Computed values

Q: What does r²SCAN on HSE06 geometries give for Cr on In's site in bixbyite In2O3 in Ia-3 (charge +1, spin 1, on the In site with 6 O at a mean 2.19 Å, about C2 symmetry, nucleus: In with 6 O at 2.16 to 2.30 Å, 3.79 Å from the atom with the most spin, mean of 2 alike)?
A: The e²Qq/h of ¹¹⁵In is 161 MHz and the local spin population from Voronoi analysis is 0.001 electrons.

Q: What does HSE06 hybrid DFT give for the O_{i}–Hf_{In} pair in IGZO (InGaZnO4) in #10 (Ga and Zn ordered in rows, charge +2, spin 1/2, on the In site with 6 O at a mean 2.19 Å, about Cs symmetry, nucleus: In with 6 O at 2.16 to 2.24 Å, 4.76 Å from the atom with the most spin)?
A: The e²Qq/h of ¹¹⁵In is 186 MHz, the η_EFG is 0.54 and the local spin population from Voronoi analysis is 0.000 electrons.